Calculated properties

La2CN3Cl (space group #65), neutral La-site vacancy (V_La) (6-fold site), 28-atom cell, from the pure elements by DFT (LDA) (remark: doubtful: it includes the strain energy of another functional's geometry) -> formation energy 6.92 eV
SiC (space group P42/mnm) by N12 -> bulk modulus B 218 GPa [experiment: SiC (cubic, F-43m): bulk modulus = 210 GPa (polycrystal, 293 K)]
magnesium cadmium mercury telluride (MgCd3HgTe5) (space group #8), (010) facet, 4.6 Å film by hybrid DFT (HSE06) -> calculated band gap 2.69 eV
Al4PAsSb2 (space group #38) by hybrid DFT (HSE06) -> calculated max. energy gap near E_F 1.281 eV, calculated ε(lowest unoccupied) − ε(highest occupied) 1.281 eV
tantalum vanadium chromium carbide (Ta4VCrC4) (space group #166), neutral C-site vacancy (v_C) (next to 3 Ta and 3 V), 40-atom cell by PBEsol+DMFT -> long-time d-shell moment in the paramagnet (maximum over sites) 1.405 μ_B, largest instantaneous d-shell magnetic moment 2.276 μ_B
La-Zn-Sn compound La3Zn2Sn2 (space group #71) by DFT-PBEsol (remark: without LO-TO splitting) -> highest-frequency Γ mode without LO–TO splitting 236 cm⁻¹
magnesium vanadium oxide (MgVO3) (space group #63), Se replacing Mg (Se_Mg), 1 in 8 by DFT (r2SCAN) -> substitutional energy 6.49 eV
magnesium cadmium zinc sulfide (Mg3CdZn2S6) (space group #8) by DD-r²SCANH -> calculated band gap 3.69 eV